Cu2V3 in I4/mmm | DFT-PBEsol (remark: without LO-TO splitting) | highest zone-center phonon 318 cm-1
TaRbSe2 in P-6m2 | DFT-PBEsol (remark: without LO-TO splitting) | highest zone-center phonon 264 cm-1
Au2CaBaP2 in P-3m1 | PET-MAD-S 1.6 (machine-learned potential) | lowest optical phonon at the zone centre (negative if imaginary) 56.41 cm⁻¹
In5PAs4 in I-4m2 | DFT-r2SCAN (remark: doubtful: the gap is so narrow that the bands may be inverted) | hole mass (harmonic mean over directions) 0.051 m_e